First-principles data

SiH4 adsorbed on the Cp-precovered, Ni/Si-terminated NiSi(111) surface (1.3 Cp/nm²), surface cell area 1.54 nm² | optB88-vdW//rev-vdW-DF2 (remark: the same calculation in rev-vdW-DF2 missed its lab check on clean surfaces; an adsorbed state may be short-lived) | adsorption energy (negative if bound) -0.32 eV
Si(nPr)Cl3 adsorbed on Ru(0001), with a full layer of H in fcc hollows, coverage 0.99 per nm², intact | vdW-DF2 (remark: not checked against measurements) | adsorption energy (negative if bound) -0.53 eV
atomic zinc adsorbed on molybdenum (110) | RPBE//rev-vdW-DF2 (remark: the same calculation in rev-vdW-DF2 missed its lab check) | adsorption energy (negative if bound) -1.11 eV | formation energy (against Zn(s)) -0.39 eV
HexSH adsorbed on bare Co(0001), molecular adsorption, coverage 0.68 nm⁻² | vdW-DF2 (remark: the same calculation in r2SCAN+rVV10 missed its lab check; at best metastable, as a reacted form is lower in r2SCAN+rVV10) | adsorption energy (negative if bound) -0.83 eV
B2H6/fluorinated w-ZnO(10-10) (11.9 F nm⁻²), molecular adsorption, coverage 0.75 nm⁻² | RPBE-D3//r²SCAN+rVV10 (remark: not checked against measurements; the surface is metastable, as it has a lower form; at best metastable, as a reacted form is lower in r2SCAN+rVV10) | adsorption energy (negative if bound) -0.31 eV
Zr(NEtMe)4 adsorbed on bare MgO(100), molecular adsorption, coverage 0.71 nm⁻² | r²SCAN+rVV10 (remark: not checked against measurements) | adsorption energy (negative if bound) -1.85 eV
CH3Cl adsorbed on Rh(111) | optB88-vdW//rev-vdW-DF2 (remark: the same calculation in rev-vdW-DF2 missed its lab check) | adsorption energy (negative if bound) -0.63 eV | formation energy (against CH4(g), HCl(g) and H2(g)) 0.19 eV
H adatom on a bare Nb(110) slab, areal density of adsorbates: 0.81 nm⁻² | r²SCAN+rVV10 (remark: this method missed its lab check) | adsorption energy (negative if bound) -3.38 eV | adsorption energy (against half a free H2 molecule) -1.04 eV
Mo(CO)6 on mono-H-terminated Si(100)-(2×1), both dimer atoms carrying one H each, molecular adsorption, coverage 0.85 nm⁻² | RPA@PBEsol//r²SCAN+rVV10 (remark: not checked against measurements) | adsorption energy (negative if bound) -0.35 eV
NO on the clean TiN(111) surface, Ti-terminated, molecular adsorption, coverage 1.08 nm⁻² | rev-vdW-DF2 (remark: the same calculation in r2SCAN+rVV10 missed its lab check) | adsorption energy (negative if bound) -5.45 eV
CO adsorbed on bare monoclinic HfO2(001), coverage 0.95 per nm², intact | rev-vdW-DF2//r²SCAN+rVV10 (remark: the surface is metastable, as it has a lower form; a bond of the surface opens) | adsorption energy (negative if bound) -1.13 eV
AlF2I on the Al-terminated (110) surface of Al3Ti | r²SCAN+rVV10//rev-vdW-DF2 (remark: the same calculation in rev-vdW-DF2 missed its lab check) | adsorption energy (negative if bound) -2.50 eV | formation energy (against Al(s), HF(g), HI(g) and H2(g)) -5.98 eV
pyridine adsorbed on hydroxylated bixbyite In2O3(111), with 3.4 bridging OH per nm², molecular adsorption, coverage 0.56 nm⁻² | ωB97M-V//r²SCAN+rVV10 (remark: not checked against measurements) | adsorption energy (negative if bound) -1.19 eV
O2 adsorbed on α-cristobalite SiO2(101) with 4.9 single silanols per nm², coverage 0.61 per nm², intact | RPBE-D3//r²SCAN+rVV10 (remark: the same calculation in r2SCAN+rVV10 missed its lab check) | adsorption energy (negative if bound) -0.10 eV
W(110) with adsorbed SiH2I2 and no other surface species or termination layer, molecular adsorption, coverage 0.88 nm⁻² | r²SCAN+rVV10 (remark: this method missed its lab check; at best metastable, as a reacted form is lower in r2SCAN+rVV10) | adsorption energy (negative if bound) -3.78 eV
H2O on Ir(211) | optB88-vdW//rev-vdW-DF2 (remark: the same calculation in rev-vdW-DF2 missed its lab check) | adsorption energy (negative if bound) -0.71 eV